Formula	Symmetry	Case	Theory	Result
Co2Ag3Cu	P2/m	at 1.5 GPa	GGA-PBEsol	longest Co bond length in the first coordination shell 2.810 Å; ΔV/V -1.046 %
orthorhombic NiPtCoFe	Pmmm	-1.6% biaxial strain in the (010) plane	GGA-PBEsol	longest Co bond length in the first coordination shell 2.582 Å; (010) out-of-plane strain 1.890 %
monoclinic Ni2CoRu	Cc	-2.4% uniaxial strain along [100]	GGA-PBE	longest Co bond length in the first coordination shell 2.615 Å; average lateral strain 0.642 %
orthorhombic Ni3PtCo3Fe	Pmm2	+2.4% uniaxial strain along [010]	GGA-PBEsol	longest Co bond length in the first coordination shell 2.617 Å; average lateral strain -0.551 %
Co4HfZrSi4	Cmmm	+1.5% biaxial strain in the (001) plane	GGA-PBEsol	longest Co bond length in the first coordination shell 2.233 Å; (001) out-of-plane strain -0.836 %
monoclinic Co5Ru	P2/m	+0.5% uniaxial strain along [010]	GGA-PBE	longest Co bond length in the first coordination shell 2.573 Å; average lateral strain -0.152 %
monoclinic CoPt2TiSi4	Pm	+1.5% uniaxial strain along [010]	GGA-PBE	longest Co bond length in the first coordination shell 2.438 Å; average lateral strain -0.507 %
monoclinic InCo2Sb	P2_1	+0.75% uniaxial strain along [001]	r2SCAN meta-GGA	longest Co bond length in the first coordination shell 3.302 Å; average lateral strain -0.245 %
orthorhombic Co4Ru2MoW	Amm2	-	GGA-PBEsol	longest Co bond length in the first coordination shell 2.675 Å
CoPd3GeSi3	Pm	at 4 GPa	GGA-PBE	longest Co bond length in the first coordination shell 2.455 Å; ΔV/V -2.434 %
orthorhombic NiCo3Si8	Cmmm	-0.5% biaxial strain in the (001) plane	DFT-LDA	longest Co bond length in the first coordination shell 2.290 Å; (001) out-of-plane strain 0.447 %
monoclinic Co2PtPdO4	C2/m	+1% biaxial strain in the (010) plane	DFT-LDA	longest Co bond length in the first coordination shell 1.884 Å; (010) out-of-plane strain -0.839 %
orthorhombic CuAg2Co	Pmm2	-1.5% biaxial strain in the (001) plane	GGA-PBEsol	longest Co bond length in the first coordination shell 2.839 Å; (001) out-of-plane strain 1.914 %
orthorhombic Ni4Co2FeMn	Pmm2	+1% uniaxial strain along [001]	GGA-PBEsol	longest Co bond length in the first coordination shell 2.493 Å; average lateral strain -0.344 %
Fe3Co2Pt	Imma	+0.5% biaxial strain in the (001) plane	GGA-PBE	longest Co bond length in the first coordination shell 2.820 Å; (001) out-of-plane strain -0.525 %
ZrTiCo2Si4	Pm	+3% biaxial strain in the (100) plane	GGA-PBEsol	longest Co bond length in the first coordination shell 2.559 Å; (100) out-of-plane strain -2.300 %